Compound, Space group, Method, Calculated direct band gap [eV]
C3H6WN2O6, P21/m, r2SCAN meta-GGA, 3.780